Computed values

| Compound | Symmetry | Case | Method | Result |
|---|---|---|---|---|
| InGa2Te2Se | Cm | +3% equibiaxial strain in (001), other strain components zero | rVV10 | strain energy per atom 10.14 meV per atom; mean biaxial stress (tension positive) 1.551 GPa |
| MgZnS2 | I-42d | uniaxially strained by +1% along [110] | MS1 | strain energy per atom 0.373 meV per atom; stress along the uniaxial loading direction (positive for tension) 0.676 GPa |
| cubic lithium antimonide | - | +1% biaxial strain parallel to (001) | SevenNet-0 (machine-learned potential) | strain energy per atom 0.306 meV per atom; mean biaxial stress (tension positive) 0.281 GPa |
| zinc-blende AlAs | F-43m | +2% biaxial strain in the (111) plane, other dimensions held | GFN1-xTB (tight binding) | strain energy per atom 7.995 meV per atom; mean biaxial stress (tension positive) 2.818 GPa |
| Sn2PbSi5 | P-42m | uniaxially strained by -2.25% along [001], zero transverse strain | GFN1-xTB (tight binding) | strain energy per atom 3.900 meV per atom; stress along the uniaxial loading direction (positive for tension) -2.067 GPa |
| GaAlN2 | P4/nmm | +1.6% biaxial strain in the (001) plane | PBEsol | strain energy per atom 5.296 meV per atom; mean biaxial stress (tension positive) 6.148 GPa |
| Ca2PdAu | Fm-3m | +1% biaxial strain parallel to (110) | PET-OMat-S (machine-learned potential) | strain energy per atom 1.169 meV per atom; mean biaxial stress (tension positive) 0.783 GPa |
| KLuO2 | P6_3/mmc | under +6.75% shear between [1-100] and [11-20] | PBEsol | strain energy per atom 16.55 meV per atom; tangential stress 5.234 GPa |
| CuPt-ordered Ga2PAs | - | +0.5% biaxial strain parallel to (0001) | MACE-MPA-0 (machine-learned potential) | strain energy per atom 0.543 meV per atom; mean biaxial stress (tension positive) 0.778 GPa |
| CdI2-type hafnium diselenide | - | uniaxially strained by -1.6% along [1-100] | LDA | strain energy per atom 2.485 meV per atom; stress along the uniaxial loading direction (positive for tension) -1.815 GPa |
| beryllium | P6_3/mmc | under +5.4% shear between [0001] and [11-20] | CHGNet 0.3.0 (machine-learned potential) | strain energy per atom 1.800 meV per atom; tangential stress 1.393 GPa |
| 33R-SiC | R3m | +3% biaxial strain in the (0001) plane, other dimensions held | SG4 | strain energy per atom 33.17 meV per atom; mean biaxial stress (tension positive) 16.25 GPa |
| CsH2I | Pmmn | +0.8% biaxial strain parallel to (001) | MS2 | strain energy per atom 0.161 meV per atom; mean biaxial stress (tension positive) 0.120 GPa |
| Zn5STe4 | R3m | under +3.38% shear between [11-20] and [0001] | r²SCAN | strain energy per atom 2.184 meV per atom; tangential stress 0.775 GPa |
| Fr4Na4Te3Se | I4mm | uniaxially strained by +3% along [110] | PET-MAD-S 1.6 (machine-learned potential) | strain energy per atom 1.942 meV per atom; stress along the uniaxial loading direction (positive for tension) 0.555 GPa |
| beta-PbO2 | P42/mnm | +0.5% biaxial strain in the (110) plane | PET-MAD-S 1.6+D3(BJ) (machine-learned potential) | strain energy per atom 0.821 meV per atom; mean biaxial stress (tension positive) 1.851 GPa |
| AlBN2 | Pmn2_1 | +3% equibiaxial strain in (100), other strain components zero | PBEsol | strain energy per atom 29.38 meV per atom; mean biaxial stress (tension positive) 18.62 GPa |
| Rb2TeO2F4 | I4/m | uniaxially strained by -2.4% along [001] | LDA | strain energy per atom 1.994 meV per atom; stress along the uniaxial loading direction (positive for tension) -0.490 GPa |
| CaMg5Se6 | C2/m | -1% biaxial strain in the (100) plane | r2SCAN+rVV10 | strain energy per atom 1.853 meV per atom; mean biaxial stress (tension positive) -1.421 GPa |
| Cd4Hg2S3TeSe2 | Cm | -3.6% biaxial strain in the (001) plane | PBEsol | strain energy per atom 18.91 meV per atom; mean biaxial stress (tension positive) -3.082 GPa |
| In2AlN3 | P3m1 | -3% biaxial strain parallel to (0001) | r²SCAN | strain energy per atom 26.38 meV per atom; mean biaxial stress (tension positive) -10.41 GPa |
| ScIn2N3 | P-3m1 | -1% biaxial strain parallel to (0001) | SOGGA | strain energy per atom 3.434 meV per atom; mean biaxial stress (tension positive) -4.416 GPa |
| B2Al4P5As | P3m1 | +0.75% biaxial strain in the (0001) plane | CHGNet 0.3.0 (machine-learned potential) | strain energy per atom 0.343 meV per atom; mean biaxial stress (tension positive) 0.475 GPa |
| B3P2Sb | P3m1 | +1.5% biaxial strain parallel to (0001) | revTPSS | strain energy per atom 6.347 meV per atom; mean biaxial stress (tension positive) 4.874 GPa |
| ZnInAsSe | R3m | +1% equibiaxial strain in (0001), other strain components zero | PBEsol+D3 | strain energy per atom 2.322 meV per atom; mean biaxial stress (tension positive) 1.402 GPa |
| TiSiC2 | P-4m2 | uniaxially strained by -0.5% along [110] | LDA | strain energy per atom 0.095 meV per atom; stress along the uniaxial loading direction (positive for tension) -0.368 GPa |
| rutile vanadium dioxide | - | +1.5% biaxial strain parallel to (110) | SevenNet-0 (machine-learned potential) | strain energy per atom 6.706 meV per atom; mean biaxial stress (tension positive) 5.550 GPa |
| RbO2Cl | Cmcm | +1% equibiaxial strain in (001), other strain components zero | r²SCAN | strain energy per atom 0.629 meV per atom; mean biaxial stress (tension positive) 0.489 GPa |
| TiS3 | Cmcm | +0.75% biaxial strain in the (010) plane | rVV10 | strain energy per atom 0.976 meV per atom; mean biaxial stress (tension positive) 1.063 GPa |
| HfZrS4 | C2/m | uniaxially strained by -3% along [010] | r2SCAN+D3(BJ) | strain energy per atom 9.682 meV per atom; stress along the uniaxial loading direction (positive for tension) -4.516 GPa |
| Y2ScInN4 | P4/mmm | +3% biaxial strain in the (001) plane, other dimensions held | optB86b-vdW | strain energy per atom 27.50 meV per atom; mean biaxial stress (tension positive) 10.28 GPa |
| BeGeN2 | I-42d | +1.6% equibiaxial strain in (100), other strain components zero | r²SCAN | strain energy per atom 6.500 meV per atom; mean biaxial stress (tension positive) 7.244 GPa |